Formula  Symmetry  Theory  ΔEf [eV/atom]
RuTa  Cmcm  HSE06  -0.40